Task: estimate the r2SCAN + SOC result for CaCoGe₂Mn (space group I-4m2).
Answer: μ_orb of Mn (spins ∥ c) 0.015 μB and Mn orbital moment for magnetization along the a axis 0.014 μB

Task: estimate the r2SCAN with HSE06 band edges result for gallium on top of Cd₂SeTe (001) (remark: this method failed a lab check: a barrier's change between two contacts on one III–V crystal; this method failed a lab check: a barrier's change between two nitrides or other such compounds on Si or Ge).
Answer: barrier height ΦBn -0.09 eV

Task: estimate the HSE result for a substitutional Co impurity at the Zr site in amorphous zirconium-oxygen (33.3 at.% Zr and 66.7 at.% O) (site-averaged) (remark: this method failed its lab check; a learned potential made the glass).
Answer: (-/2-) charge transition level above the VBM 2.20 eV, (-/2-) charge transition level below the CBM 3.00 eV, (2-/3-) charge transition level above the VBM 5.04 eV and (2-/3-) charge transition level below the CBM 0.17 eV

Task: estimate the r2SCAN + SOC result for Co₂LaPSi (space group I4mm).
Answer: MCA energy -0.29 meV per magnetic atom

Task: estimate the r²SCAN result for AlLa₂Ni₉ (space group Cmmm).
Answer: T_Curie 126 K, MFA critical temperature Tc 172 K and Weiss temperature θW 172 K

Q: What does r2SCAN+rVV10 give for tetragonal tin (101)/orthorhombic ditungsten carbide (010)?
A: The separation work is 2.76 J m⁻², the shortest interatomic distance across the interface is 2.39 Å and the contact potential difference Φ(Sn) − Φ(W₂C) is -0.40 eV.

Task: estimate the r²SCAN result for M-type LuTaO4 (space group C2/c).
Answer: polaron-renormalised hole mass 8.3 m_0

Task: estimate the HSE06 + SOC result for free holes in PbSnTe₂ (space group R3m).
Answer: Seebeck coefficient α for a doping density of 1e+19/cm³ at 900 K -3 μV/K

Q: What does r²SCAN give for the 197Au Mössbauer spectrum of AuInLaPd (space group R3m)?
A: The quadrupole splitting (QS) at the Au site is 1.31 mm/s, the electric field gradient Vzz at Au is 12.4 ×10²¹ V/m² and the (Vxx − Vyy)/Vzz at the Au site is 0.00.

Q: What does r2SCAN+rVV10 give for tetragonal Nb₄O₅ (201)/tetragonal magnesium fluoride (110) (remark: this method failed a lab check: work of separation)?
A: The separation work is 0.78 J m⁻².

Task: estimate the r2SCAN + SOC result for Mn₂Se₄V (space group C2/m).
Answer: orbital magnetic moment of manganese with spins along [0.31 0 1] 0.019 μB, orbital magnetic moment of vanadium with spins along [0.31 0 1] -0.020 μB and orbital moment μL of Mn for b-axis magnetisation 0.017 μB

Task: estimate the r²SCAN result for the 197Au Mössbauer spectrum of AuGaLa₄N (space group Cmcm).
Answer: quadrupole splitting (QS) at the Au site 4.28 mm/s, electric field gradient Vzz at Au 40.3 ×10²¹ V/m² and (Vxx − Vyy)/Vzz at the Au site 0.02

Q: What does r2SCAN + SOC give for Co₈Hf₃Ni (space group R3m)?
A: The μ_orb of Ni (spins ∥ c) is 0.029 μB and the Ni orbital moment for magnetization along the a axis is 0.037 μB.

Task: estimate the r2SCAN+rVV10 with HSE06 band edges result for Fm-3m CrN(100) on P-4m2 AlInAs2(001) [zincblende (100)] (remark: this method missed its lab check).
Answer: valence band lineup (CrN measured from AlInAs₂) -0.54 eV and conduction band lineup (CrN measured from AlInAs₂) -0.33 eV

Task: estimate the r2SCAN + SOC result for Br₆Fr₂InNa (space group Fm-3m).
Answer: valence-band spin-orbit splitting ΔSO 0.30 eV

Q: What does r²SCAN give for the neutral La vacancy in Ca₂LaPtSr (space group P4/mmm) (La-rich conditions) (remark: ends as Sr on La's site beside a vacancy of Sr)?
A: The ΔM_net is 0.2 μB.

Q: What does r2SCAN+U give for MgTaV2O6 (space group P1)?
A: The rms displacement of Mg along the a axis at 298 K is 0.070 Å, the square root of the b-axis mean-square displacement of Mg at 298 K is 0.070 Å, the rms thermal displacement of Mg atoms parallel to c at 298 K is 0.073 Å, the rms displacement of Ta along the a axis at 298 K is 0.059 Å, the square root of the b-axis mean-square displacement of Ta at 298 K is 0.060 Å and the rms thermal displacement of Ta atoms parallel to c at 298 K is 0.056 Å.

Task: estimate the r²SCAN result for the 197Au Mössbauer spectrum of AuPt₂Y₃ (space group P4/mmm).
Answer: quadrupole splitting (QS) at the Au site 0.38 mm/s, electric field gradient Vzz at Au 3.61 ×10²¹ V/m² and (Vxx − Vyy)/Vzz at the Au site 0.00

Q: What does r2SCAN+rVV10 give for monoclinic Ni₃Sn₄ (100)/tetragonal tungsten trioxide (001) (remark: this method failed a lab check: work of separation)?
A: The separation work is 0.90 J m⁻².

Task: estimate the r²SCAN result for FePd₄Pt₃ (space group Pmmn).
Answer: (Vxx − Vyy)/Vzz at the Fe site 0.06

Task: estimate the HSE result for a substitutional Li impurity at the Cd site in CdCuGaS₃ (space group Cm).
Answer: acceptor ionization energy (0/-) 0.07 eV and (0/-) charge transition level below the CBM 1.35 eV

Q: What does r2SCAN + SOC give for CoGa₅Ru₄ (space group P4/mmm)?
A: The magnetocrystalline anisotropy energy per unit volume is 0.079 MJ/m³ and the MCA energy is 0.065 meV per magnetic atom.

Q: What does r2SCAN+rVV10 with HSE06 band edges give for orthorhombic Ba₂ZnSb₂ (010)/cubic scandium oxide (100) (remark: this method missed its lab check)?
A: The conduction band lineup (Ba₂ZnSb₂ measured from Sc₂O₃) is -0.83 eV.

Task: estimate the HSE06 + SOC result for free holes in Cl₃Na (space group Pnma) (remark: The holes are so heavy that they may hop rather than move in bands, which the calculation assumes).
Answer: Seebeck coefficient α for a doping density of 1e+18/cm³ at 900 K 899 μV/K, Seebeck coefficient α for a doping density of 1e+19/cm³ at 900 K 700 μV/K, Seebeck coefficient α for a doping density of 1e+20/cm³ at 900 K 502 μV/K and Seebeck coefficient α for a doping density of 1e+21/cm³ at 900 K 305 μV/K

Q: What does r2SCAN+rVV10 give for the 193Ir Mössbauer spectrum of Br₆IrMg (space group C2/m)?
A: The quadrupole splitting (QS) at the Ir site is -4.09 mm/s, the electric field gradient Vzz at Ir is -26.3 ×10²¹ V/m² and the (Vxx − Vyy)/Vzz at the Ir site is 0.24.

Task: estimate the r2SCAN+U result for Na3NiF6 (space group P21/c).
Answer: net spin moment 0.10 μ_B/atom

Task: estimate the r2SCAN+rVV10 result for PdPtSr₆ (space group Amm2).
Answer: electric field gradient Vzz at Pt -11.7 ×10²¹ V/m² and (Vxx − Vyy)/Vzz at the Pt site 0.88

Q: What does HSE06 + SOC give for electrons in ThCl4 (space group I41/a) (remark: The electrons are so heavy that they may hop rather than move in bands, which the calculation assumes)?
A: The peak thermoelectric power factor per relaxation time at 300 K is 11 ×10¹⁰ W/(m K² s), the peak thermoelectric power factor per relaxation time at 600 K is 9.9 ×10¹⁰ W/(m K² s) and the peak thermoelectric power factor per relaxation time at 900 K is 8.5 ×10¹⁰ W/(m K² s).

Q: What does r²SCAN give for RuTa₄W₃ (space group Pmmm)?
A: The spectral width of the indefinite-permittivity range is 0.00 eV.

Q: What does r2SCAN+rVV10 with HSE06 band edges give for Pm-3n Mo3Si(100) on I-43d Bi4Ge3O12(100) (remark: this method failed a lab check: a barrier's change between two metals on one substrate)?
A: The barrier height ΦBn is 1.67 eV.

Task: estimate the r²SCAN result for CoIr₂Sc₄ (space group R-3m).
Answer: electric field gradient Vzz at Co 0.32 ×10²¹ V/m², (Vxx − Vyy)/Vzz at the Co site 0.25, absolute value of eQV_zz/h at the cobalt nucleus 3.27 MHz, max. NQR freq. (Co) 0.697 MHz, electric field gradient Vzz at Ir 0.75 ×10²¹ V/m² and (Vxx − Vyy)/Vzz at the Ir site 0.57

Task: estimate the r2SCAN with HSE06 band edges result for a substitutional Al impurity at the Ge site in pseudowollastonite-type BaGeO₃ (lattice site 4e (0, 0.83, 0.25), growth environment where the defect forms most readily).
Answer: defect formation energy ΔHD,q (q = 0, EF = EV) 2.03 eV and defect formation energy ΔHD,q (q = -1, EF = EV) 3.53 eV